r2SCAN meta-GGA predicts that Sb_(Ge,Si) at the NiSi0.5Ge0.5(010)/Si0.5Ge0.5(001) interface (0.81×10¹⁴ atoms/cm²) (remark: the reference site may not be converged; an idealized interface; this method failed its lab check) has a ΔE_seg (Si0.5Ge0.5 bulk → interface) of -0.75 eV and a ΔE_seg (NiSi0.5Ge0.5 bulk → interface) of -0.61 eV. r2SCAN meta-GGA gives an interfacial In_Ge or In_Si defect in the Si0.5Ge0.5/Si(001) heterostructure (1.69×10¹⁴ atoms/cm²) (remark: the alloy is an ordered stand-in) a ΔE_seg (bulk Si → interface) of -0.28 eV, a ΔE_seg (Si0.5Ge0.5 bulk → interface) of 0.05 eV and a transfer energy from bulk Si to bulk Si0.5Ge0.5 of -0.33 eV. HSE06 hybrid DFT predicts that the Bi-for-As or Bi-for-P substitution at the heterointerface of In0.5Al0.5As on (001)-oriented InP (1.43×10¹⁴ atoms/cm²) has a ΔE_seg (InP bulk → interface) of -0.04 eV, a ΔE_seg (In0.5Al0.5As bulk → interface) of -0.09 eV, an energy of partitioning from InP into In0.5Al0.5As of 0.05 eV and a change in the band discontinuities ΔEv and ΔEc (In0.5Al0.5As minus InP) of -0.01 eV. r2SCAN meta-GGA gives F interstitial at the 4H-SiC(0001)/SiO2 interface (1.74×10¹⁴ atoms/cm²) (remark: a nearly equal site gives another shift; an idealized interface; this method failed its lab check) a segregation energy referenced to the 4H-SiC interior (negative favours the interface) of -2.86 eV and a dopant-induced potential step at the SiO2/SiC interface (positive when SiO2 bands rise relative to SiC) of 0.00 eV.